According to DFT (PBEsol), strontium copper iron oxide (Sr3CuFe2O6) in P4/mmm has an atomic volume of 12.9 Å³ per atom.
According to DFT (PBE), Sn2CSi in R3m (-1% biaxial strain in the (0001) plane) has a calculated electronic band gap of 0.00 eV.
At the DFT (PBEsol) level, BaSrHfTiO6 in Pmmm (+2% (100) biaxial strain) shows a largest Ba–ligand distance in the first coordination shell of 2.902 Å and a (100) out-of-plane strain of -1.007 %.
According to DFT (PBEsol), silver indium iron telluride (AgInFe2Te4) in I-42m (+0.75% (001) biaxial strain) has a lattice constant a of 6.186 Å, a length of lattice vector c of 12.08 Å, a density of 6.069 g/cm³, an average distance from each atom to its closest neighbor of 2.604 Å, a shortest center-to-vertex distance in the Fe coordination polyhedron of 2.544 Å and a largest Fe–ligand distance in the first coordination shell of 2.544 Å.
According to DFT (PBEsol), lead aluminum hafnium oxide (PbAl2HfO6) in R32 has an effective mass of electrons of 0.87 m_0.
At the DFT (PBEsol) level, thorium platinum germanide (ThPt2Ge2) in P4/nmm shows an atomic volume of 18.7 Å³ per atom.
According to DFT (r2SCAN), alpha-Ga4GeO8 in C2/m (+4.5% shear, axes [010] and [001]) has a harmonic average of the effective mass of holes over crystal directions of 3.142 m_0, a strain energy Es of 6.305 meV per atom and a shear stress τ of 4.042 GPa.
At the DFT (PBE) level, cubic BaTiO3 in Pm-3m (started as Pm-3m) shows a GH of 106.9 GPa, a polycrystalline Young's modulus (Hill) of 263.2 GPa, an elastic stiffness c11 of 283.3 GPa, an elastic stiffness c12 of 103.2 GPa and an elastic stiffness c44 of 119.8 GPa. In experiments on it, the Young's modulus is 120 GPa (cubic, ceramic, above Tc), the C11 is 214 GPa (cubic), the C12 is 140 GPa (cubic) and the C44 is 108 GPa (cubic, single crystal, paraelectric phase). In experiments on BaTiO3 (P4mm), the shear modulus is 38 GPa (ceramic, 298 K, about 99% dense, ultrasonic).